Computed values

NiCo2S4 [Fd-3m], +1.6% uniaxial strain along [110] by PET-OMat-S (machine-learned potential) → E(ε) − E(0) 0.937 meV atom⁻¹, tension-positive uniaxial stress 1.859 GPa
ordered WGe$_{0.5}$Si$_{1.5}$ [Amm2], +1.6% equibiaxial strain in (001), other strain components zero by PET-OMat-S (machine-learned potential) → E(ε) − E(0) 10.21 meV atom⁻¹, mean biaxial stress (tension positive) 7.035 GPa